Computed values

When Ag5Bi2Cu (Pmm2) is calculated with MACE-MPA-0 (machine-learned potential), the E_form is 0.08 eV per atom.